{"formula": "gaseous formic acid (HCOOH)", "case": "O atom (bonded to H and C), one molecule in free space", "xc": "r2SCAN+rVV10", "bond length O-H [Å]": 0.97, "bond length O-C [Å]": 1.34}
{"formula": "clean (110) facet of rutile-structured TiO₂", "case": "reaction Ti(acac)* + Hacac(g) → Ti(acac)2* + H* (on O) at a top Ti atom (originally bonded to 5 O), surface unit cell of 1.15 nm²", "xc": "ωB97M-V//r2SCAN+rVV10", "remark": "not checked against measurements; a state may be metastable; crowded by its periodic images; sensitive to the slab's thickness", "reaction energy of the ligand's uptake [eV]": -0.41}
{"formula": "nickel silicide NiSi", "sg": "Pnma", "case": "Mn_Si, rich conditions defined by equilibrium with the elemental solids or by vacancy formation energies falling to zero, other intermetallic or compound phases disregarded", "xc": "optB86b-vdW on r2SCAN geometries", "remark": "not checked against measurements", "solution energy (Ni-rich, Mn from bulk Mn) [eV]": 0.38, "solution energy (Si-rich, Mn from bulk Mn) [eV]": 1.36}
{"formula": "wet-etch step in which HCl in water breaks the Ga-As bond of the GaAs cluster model GaCl₂(H₂O)-AsH₂", "case": "explicit solvation by 3 extra waters, 1 molar etchant in preassociated form, bond from metal to entering group formed first", "xc": "ωB97M-V/C-PCM//B3LYP-D4", "remark": "this method missed its lab check; the change with temperature is unreliable; the metal has fewer neighbors than in many solids, so may react far more easily than its film; the metal may hold too few waters; ωB97M-V's barriers on metals are below measured ones", "log10 of the Eyring rate per bond in s⁻¹ (80 °C, 1 mol/L of preassociated etchant)": 4.3}
{"formula": "1T-HfS2", "sg": "P-3m1", "case": "interstitial Ta", "xc": "HSE06 hybrid DFT", "remark": "a lower state may be missing; spin-orbit coupling matters here, and is left out; a less sure level; may be too deep; less sure for a partly filled d or f shell; this method missed its lab check", "transition level above valence band (+1/0) [eV]": 1.76, "transition level below conduction band (+1/0) [eV]": 0.07}
{"formula": "bare W(110) versus amorphous HfO2 with 6.7 OH per nm²", "case": "initial uptake of tetrakis(dimethylamido)hafnium after the inhibitor acetylacetone (enol) (100 Pa; a layer with a one-molecule gap in each cell wherever it stays), precursor at 10 Pa", "xc": "transition-state theory on rev-vdW-DF2//r2SCAN+rVV10 (no better than guessing on published processes)", "remark": "this method missed its lab check on sticking probabilities; first steps on ideal surfaces, not a film's selectivity; one patch of a glass that a learned potential made; the limits are for a further step that takes 1 s or no time; this approach missed its lab check on selectivity; uptake on HfO2 is rough; uptake on W(110) is rough", "lower limit of log10 of the uptake rate on W(110) over that on HfO2 (150 °C)": 5.3, "lower limit of log10 of the uptake rate on W(110) over that on HfO2 (250 °C)": 4.2, "upper limit of log10 of the uptake rate on W(110) over that on HfO2 (150 °C)": 14.7, "upper limit of log10 of the uptake rate on W(110) over that on HfO2 (250 °C)": 11.9}
{"formula": "clean Ru(0001)", "case": "reaction HfCl4 → HfCl3* + Cl* at a full inhibitor layer of CF3COOH (bound by CF3COOH → C2O2F3* + ½ H2; 6.3 per nm²), 1.57 nm² supercell, gas pressure 10 Pa", "xc": "transition-state theory on optB88-vdW//r2SCAN+rVV10", "remark": "not checked against measurements; the inhibitors move aside, over an unknown barrier; with estimated vibrations", "log10 of the rate constant of the reaction from the adsorbed state in s⁻¹ (250 °C)": -11.5}
{"formula": "otherwise H-covered Si(001)-2×1", "case": "band of the symmetric Ge-H stretch of GeH3 bonded to Ge (one mode per cell) at the reacting site after the step Ge2H6(g) → GeH3* + GeH3* (at neighbouring atoms of two dimers in one row (bare Si and bare Ge)), 2.4 nm² cell", "xc": "rev-vdW-DF2", "remark": "the product may have lower forms", "mean length of the stretching bonds [Å]": 1.542}
{"formula": "the gas-phase ion-pair formation e⁻ + Rh(OAc)2 → Rh(OAc)⁺ + OAc⁻ + e⁻", "xc": "r2SCAN-D4//ωB97X-D3(BJ)", "remark": "not checked against measurements", "thermochemical threshold energy at 0 K [eV]": 8.85}
{"formula": "sulfur vacancy in free-standing single-layer 2H-MoS₂", "xc": "rev-vdW-DF2", "remark": "such values missed their lab check", "transition level above valence band (0/-1) [eV]": 1.61, "transition level below conduction band (0/-1) [eV]": 0.12, "transition level relative to the vacuum level (0/-1) [eV]": -4.55}
{"formula": "the gas-phase reaction Al(N(CH3)2)3 → Al(N(CH3)2)2 + N(CH3)2", "xc": "a collision-limit estimate on r2SCAN-D4//PBE0-D3(BJ) with Lindemann falloff", "remark": "not checked against measurements", "log10 of an upper bound on the rate constant in s⁻¹ (300 °C, in 100 Pa of N2)": -11.6}
{"formula": "electron-impact cracking of SiCl₃(OAc) gas to SiCl₃⁺ + OAc + 2e⁻", "xc": "ωB97M-V//ωB97X-D3(BJ)", "remark": "not checked against measurements", "thermochemical threshold energy at 0 K [eV]": 12.84}
{"formula": "CH₃C(O)CHCCH₂(ads) → CH₃C(O)CHCCH(ads) + H(ads) on the Mo(321) surface", "xc": "harmonic transition-state theory on rev-vdW-DF2", "remark": "this method missed its lab check on barriers", "log10 of the forward rate constant in s⁻¹ (200 °C)": 9.7, "log10 of the forward rate constant in s⁻¹ (300 °C)": 10.3, "log10 of the forward rate constant in s⁻¹ (400 °C)": 10.8, "log10 of the backward rate constant in s⁻¹ (300 °C, per site at unit coverages)": 2.0, "log10 of the reaction probability per collision from the gas (300 °C)": 0.0}
{"formula": "reaction Ni(Me-amd)2(g) + 2 SiH4(g) → NiSi2(s) + 2 CH3NC(CH3)NCH2(g) + 5 H2(g)", "case": "Me-amd: N,N'-dimethylacetamidinate", "xc": "RPBE//rev-vdW-DF2", "remark": "this method missed its lab check, putting depositions too far uphill", "electronic reaction energy [eV]": 0.52, "reaction free energy with each gas at 1 bar (200 °C) [eV]": -2.24, "reaction free energy with each gas at 1 bar (300 °C) [eV]": -2.72, "reaction free energy with each gas at 1 bar (400 °C) [eV]": -3.21}
{"formula": "gas-phase ligand exchange Ti(N(CH3)2)4 + AlCl3 → Ti(N(CH3)2)3Cl + Al(N(CH3)2)Cl2", "xc": "ωB97X-D3(BJ)", "Ti-N distance (reacting bond in the first reactant) [Å]": 1.90, "Ti-N Mayer bond order (reacting bond in the first reactant)": 0.96, "Hirshfeld charge on the Ti in the first reactant [e]": 0.51, "Al-Cl distance (reacting bond in the second reactant) [Å]": 2.07, "Al-Cl Mayer bond order (reacting bond in the second reactant)": 1.27, "Hirshfeld charge on the Al in the second reactant [e]": 0.54}
{"formula": "tungsten carbide WC", "sg": "P6̄m2", "case": "unsupported nanowire of diameter 1.21 nm with its axis along [21̄1̄0], made, 32 atoms per unit cell, composition W₁₆C₁₆, T = 300 K, transport along the wire axis", "xc": "r2SCAN meta-GGA", "remark": "not checked against measurements; magnetic here, unlike the bulk, perhaps spuriously; functionals differ widely on its moments; its moments gain little, and may vanish with more k-points", "ballistic conductance (Fermi level shifted by -0.2 eV) [G₀]": 7.04, "ballistic conductance (Fermi level shifted by -0.1 eV) [G₀]": 6.03, "ballistic conductance (Fermi level shifted by +0.1 eV) [G₀]": 7.29, "ballistic conductance (Fermi level shifted by +0.2 eV) [G₀]": 6.95}
{"formula": "ZrCp(NMe2)3 adsorbed on Si0.5Ge0.5(100)-(2×1), with one Cl on each dimer atom", "case": "coverage 0.82 × 10¹⁴ cm⁻², molecular state", "xc": "RPBE-D3//r2SCAN+rVV10", "remark": "not checked against measurements; the gap nearly closes, so it's sensitive to the cell and method; one random arrangement of the alloy", "adsorption energy (negative if bound) [eV]": -0.58}
{"formula": "Ge-substituted GaN in the rocksalt structure (cation-site occupancy: 12.5% Ge, 4.17% compensating vacancies)", "case": "stress-free, Ga₄₀Ge₆N₄₈ SQS supercell, one configuration", "xc": "HSE06 on r2SCAN+rVV10 geometries", "remark": "not checked against measurements", "highest filled level relative to the wurtzite phase's (aligned at the anions) [eV]": -0.90, "lowest empty level relative to the wurtzite phase's (aligned at the anions) [eV]": -1.00}
{"formula": "interstitial H in non-crystalline Ga-Zn oxide of metal ratio Ga:Zn = 1:2", "case": "independent structural model 3 with 156 atoms", "xc": "DD-PBE0", "remark": "a learned potential made the glass; the activation energy is too high, to judge by measurements", "long-range migration barrier from the deepest site (charge +1) [eV]": 1.67}
{"formula": "4H-SiC", "sg": "P63mc", "case": "vacancy of C next to a vacancy of Si, 4H polytype, charge -1, spin 1/2, on the quasi-cubic site of C and the quasi-cubic site of Si, about Cs symmetry, nucleus: C with 4 Si at 1.88 to 1.90 Å, 2.93 Å from the atom with the most spin, mean of 2 alike", "xc": "r2SCAN on HSE06 geometries", "net spin on the atom (in its Voronoi cell) [electrons]": 0.038}
{"formula": "a-InGaZnO (In:Ga:Zn = 4:1:1)", "case": "random O atom, defects: none", "xc": "LAK with a full core hole on r2SCAN geometries", "remark": "such values missed their lab check; a learned potential made the glass", "onset of the O K-edge absorption (where the cross-section reaches 0.25 Mb, with 1 eV broadening, calibrated to ZnO's measured peak, mean over the 3 sites where it's bonded to 3 In) [eV]": 531.17, "onset of the O K-edge absorption (where the cross-section reaches 0.25 Mb, with 1 eV broadening, calibrated to ZnO's measured peak, mean over the 8 sites where it's bonded to 3 In and 1 Zn) [eV]": 531.72, "onset of the O K-edge absorption (where the cross-section reaches 0.25 Mb, with 1 eV broadening, calibrated to ZnO's measured peak, mean over the 3 sites where it's bonded to 4 In) [eV]": 531.27, "centroid of the O K-edge absorption (over 528 to 548 eV, with 1 eV broadening, calibrated to ZnO's measured peak, mean over 32 sites) [eV]": 538.33, "centroid of the O K-edge absorption (over 528 to 548 eV, with 1 eV broadening, calibrated to ZnO's measured peak, lowest of 32 sites) [eV]": 537.72, "centroid of the O K-edge absorption (over 528 to 548 eV, with 1 eV broadening, calibrated to ZnO's measured peak, highest of 32 sites) [eV]": 538.92}
{"formula": "clean W(110)", "case": "one impact of a neutral 25 eV Ar atom, launched straight down at a 0 K slab, toward a spot 0.1 Å from the highest W atom, on a line 0.10 Å from a top W and 1.48 Å from another W 2.1 Å below the top, depths counted down from the highest host atom, negative values lying above it", "xc": "r2SCAN molecular dynamics", "remark": "one trajectory, not a mean", "kinetic energy of the slab (at 1.2 fs) [eV]": 0.00, "kinetic energy of the slab (at 7.1 fs) [eV]": 0.00, "kinetic energy of the slab (at 13 fs) [eV]": 0.00, "kinetic energy of the slab (at 19 fs) [eV]": 0.00, "kinetic energy of the slab (at 25.3 fs) [eV]": 0.22, "kinetic energy of the slab (at 29.6 fs) [eV]": 3.19}
{"formula": "the reaction CH2CCHCCH* → CHCCHCCH* + H* on Al/Co-terminated CoAl(110)", "xc": "RPBE//rev-vdW-DF2", "remark": "not checked against measurements", "reaction energy (each species adsorbed separately) [eV]": -0.24}
{"formula": "TaSi2", "sg": "P6222", "case": "randomly placed Ta vacancies, 3.2 per 100 lattice sites, or 10% of the Ta sites", "xc": "DFT (PBEsol)", "density of states at the Fermi level [states/(eV atom)]": 0.27}